First-principles data

Calculations on RbCuGe2 [P42/mmc] with AM05 (remark: without LO-TO splitting) yield an ω<sub>max</sub>(Γ) of 424 cm-1.

Calculations on Pd<sub>4</sub>NiCuSn<sub>2</sub> [Pmmm] with r²SCAN (remark: without LO-TO splitting) yield an ω<sub>max</sub>(Γ) of 216 cm-1.

Calculations on Cd<sub>7</sub>S<sub>3</sub>Te<sub>4</sub> [R3m] with SevenNet-0 (machine-learned potential) (remark: without LO-TO splitting) yield an ω<sub>max</sub>(Γ) of 253 cm-1.

With SevenNet-0 (machine-learned potential), we obtain for CoPd<sub>3</sub>Fe<sub>3</sub> [R3m] (remark: without LO-TO splitting) an ω<sub>max</sub>(Γ) of 274 cm-1.

Calculations on Cs<sub>2</sub>KRbS<sub>6</sub> [Cm] with PET-OMAD-S (machine-learned potential) (remark: without LO-TO splitting) yield an ω<sub>max</sub>(Γ) of 462 cm-1.

With PET-MAD-S 1.6+D3(BJ) (machine-learned potential), we obtain for C<sub>26</sub>H<sub>12</sub>Se<sub>8</sub> [P-1] (remark: without LO-TO splitting) an ω<sub>max</sub>(Γ) of 3223 cm-1.

Calculations on RuIrNi<sub>2</sub>Cu<sub>8</sub> [I4/mmm] with GGA-PBEsol (remark: without LO-TO splitting) yield an ω<sub>max</sub>(Γ) of 276 cm-1.

Calculations on MgMnRhPt [F-43m] with MACE-MPA-0 (machine-learned potential) (remark: without LO-TO splitting) yield an ω<sub>max</sub>(Γ) of 313 cm-1.

With PET-OMat-S (machine-learned potential), we obtain for OsSnPb [Ima2] (remark: without LO-TO splitting) an ω<sub>max</sub>(Γ) of 167 cm-1.

Calculations on Ga<sub>4</sub>Fe<sub>4</sub>C [I4/mmm] with MACE-MPA-0 (machine-learned potential) (remark: without LO-TO splitting) yield an ω<sub>max</sub>(Γ) of 835 cm-1.

With PET-OMat-S (machine-learned potential), we obtain for FeMnSb<sub>2</sub>O<sub>8</sub> [Cmmm] (remark: without LO-TO splitting) an ω<sub>max</sub>(Γ) of 715 cm-1.

With SevenNet-0 (machine-learned potential), we obtain for ZrNb<sub>2</sub>Al<sub>4</sub> [I4/mmm] (remark: without LO-TO splitting) an ω<sub>max</sub>(Γ) of 362 cm-1.

With SevenNet-0 (machine-learned potential), we obtain for VNi [Pmma] (remark: without LO-TO splitting) an ω<sub>max</sub>(Γ) of 240 cm-1.

Calculations on B2PN [Amm2] with rev-vdW-DF2 (remark: without LO-TO splitting) yield an ω<sub>max</sub>(Γ) of 1235 cm-1.

With PET-OMat-S (machine-learned potential), we obtain for Zn3GaFeO6 [R3m] (remark: without LO-TO splitting) an ω<sub>max</sub>(Γ) of 629 cm-1.

Calculations on Ti<sub>2</sub>CoAl<sub>5</sub> [C2/m] with PET-OMat-S (machine-learned potential) (remark: without LO-TO splitting) yield an ω<sub>max</sub>(Γ) of 389 cm-1.

Calculations on WRe<sub>4</sub>Al [F-43m] with HSE03 (remark: without LO-TO splitting) yield an ω<sub>max</sub>(Γ) of 298 cm-1.

Calculations on Zr2Cu3AgGe4 [C222] with PET-OMAD-S (machine-learned potential) (remark: without LO-TO splitting) yield an ω<sub>max</sub>(Γ) of 301 cm-1.

With PET-OMat-S (machine-learned potential), we obtain for Pb3Hg2SSe4 [R3m] (remark: without LO-TO splitting) an ω<sub>max</sub>(Γ) of 189 cm-1.

Calculations on KRuS<sub>3</sub> [R-3m] with MACE-MPA-0 (machine-learned potential) (remark: without LO-TO splitting) yield an ω<sub>max</sub>(Γ) of 295 cm-1.

Calculations on Ca2HfFeO6 [Fm-3m] with CHGNet 0.3.0 (machine-learned potential) (remark: without LO-TO splitting) yield an ω<sub>max</sub>(Γ) of 869 cm-1.

Calculations on La<sub>2</sub>Au<sub>6</sub>Tl [P-3m1] with HISS (remark: without LO-TO splitting) yield an ω<sub>max</sub>(Γ) of 137 cm-1.

With PET-OMat-S (machine-learned potential), we obtain for TiMnPdCd [Pmmm] (remark: doubtful: it relaxed to a cell whose proportions differ from the given one's by over 8%; without LO-TO splitting) an ω<sub>max</sub>(Γ) of 232 cm-1.

Calculations on RuPdGe<sub>2</sub>Si<sub>2</sub> [R-3m] with SevenNet-l3i5 (machine-learned potential) (remark: without LO-TO splitting) yield an ω<sub>max</sub>(Γ) of 243 cm-1.